Computed values

ThGa in Cmcm, on the lattice of ThAl by LDA => density of states within about 0.2 eV of the Fermi level 0.919 states/eV per atom, mean Fermi velocity 3.674 10⁵ m/s
Re2Cr in P-3m1 by LAK => density of states within about 0.2 eV of the Fermi level 0.914 states/eV per atom
Re$_2$Mo$_2$S$_3$Te$_5$ in Pm by PBE+D3(BJ) => density of states within about 0.4 eV of the Fermi level 0.199 states/eV per atom
MnCoPtNi$_5$ in Pmmm, ε$_{biax}$ = -1.5% in the (001) plane, all other strains zero by PBE => density of states within about 0.2 eV of the Fermi level 1.260 states/eV per atom, spin polarisation near the Fermi level -41.57 %, largest spin moment on one atom 3.241 μB, energy relative to the unstrained cell 7.514 meV/atom, mean in-plane stress, positive in tension -6.988 GPa